Cs3RbAu2P2 (Pm) / HSE06 (remark: without LO-TO splitting) / top zone-centre optical mode 292 1/cm